First-principles data

AlMe3 adsorbed on bare monoclinic HfO2(-111) (coverage 0.76 per nm², intact) was studied in RPA@PBEsol//r2SCAN+rVV10 (remark: not checked against measurements; counts from the monomer, though the vapour can be largely dimers), where its energy of adsorption, negative when adsorption is favorable equals -2.10 eV.
Within RPBE//rev-vdW-DF2, Si(CH3)3(OC(CH3)(CHC(CH3)(O)))* → Si(CH3)2(OC(CH3)(CHC(CH3)(O)))* + CH3* on the Ru(0001) surface (remark: not checked against measurements) is found to have a ΔE of reaction with adsorbates at infinite separation of -0.26 eV.
Si-O bond breaking by aqueous F⁻/NH4⁺ etchant in the Si(OSiH3)2(CH3)-OSiH3 cluster model of low-k carbon-doped oxide (3 further explicit waters, etchant at 1 mol/L, its parts already together, associative path) was studied in ωB97M-V/SMD//B3LYP-D4 (remark: this method missed its lab check), where its reactant complex (RC) electronic energy relative to infinitely separated reactants equals -31.9 kJ mol⁻¹, its electronic energy of the first transition state (Si-F bond formation) relative to the separated reactants equals -24.3 kJ mol⁻¹, its electronic energy of the intermediate (IM, adduct) relative to the separated-reactant asymptote equals -33.0 kJ mol⁻¹, its electronic energy of TS2 (Si-O bond cleavage) relative to the separated reactants equals 3.9 kJ mol⁻¹ and its ΔE_el(separated reactants → product complex) equals -8.9 kJ mol⁻¹.
A Ga atom (bonded to 5 O at 1.86 to 2.09 Å) in In-Ga-Zn oxide (amorphous, 3:2:1 metal atomic ratio) (defect-free, quenched sample 1) was studied in r2SCAN with semicore states (remark: such values missed their lab check; a learned potential made the glass), where its ⁷¹Ga quadrupole coupling C_Q (eQV_zz/h) equals -11.7 MHz.
A defect pair of substitutional Mg on the Si site and substitutional N on the O site (Mg_Si–N_O) in alpha-quartz silica (P3221) (charge -1, spin 1, about C1 symmetry, nucleus: Si with 3 O at 1.60 Å and 1 N at 1.76 Å, 1.76 Å from the atom with the most spin) was studied in HSE06 (remark: the isotropic part lacks core polarization), where its ²⁹Si A-tensor principal component of least magnitude equals 31.4 MHz, its intermediate-magnitude principal value of the ²⁹Si hyperfine tensor equals 33.3 MHz and its silicon-29 hyperfine interaction along the principal axis of strongest coupling equals 33.8 MHz.
C on O's site in bixbyite In2O3 (Ia-3) (charge -1, 1 unpaired electron, no free-carrier scattering, 1e20 defects/cm³) was studied in r2SCAN + T-matrix and Boltzmann transport (remark: this method missed its lab check on dopants that give free carriers; the defect's scattering is probably a little low; leaves out scattering by the defect's spin or reorientation; the change in the bonds probably reaches beyond the atoms calculated), where its κ_L at 200 K equals 19.6 W/m-K, its κ_L at 400 K equals 8.96 W/m-K and its κ_L at 600 K equals 6.05 W/m-K.
Within r2SCAN+rVV10, an unsupported (100) nanosheet of 5 cation layers taken from the θ polymorph of Al2O3 (C2/m) (indexed on a 11.8 × 2.9 × 5.6 Å cell, bare) (remark: not checked against measurements) is found to have a mean cation–O bond length for 3-coordinate O on the lower-vacuum-level side of 1.87 angstrom and an avg. O Bader charge (bound to 3 cations, lower-E_vac face) of -1.66 e.
Within B2GP-PLYP-D3(BJ)//ωB97X-D3(BJ), dissociative electron capture by RhF2(NH2) in the gas phase giving RhF2 + NH2⁻ (remark: not checked against measurements; a ground state's spin is unsure) is found to have a thermochemical threshold E_th(0 K) of 1.20 eV.